ScTiAl2O6 (#146) / LAK (remark: doubtful: it includes the strain energy of another functional's geometry) / formation energy: -3.3 eV per atom
BiSbTe3 (Cm) / PET-MAD-S 1.6+D3(BJ) (machine-learned potential) / formation energy: -0.2 eV per atom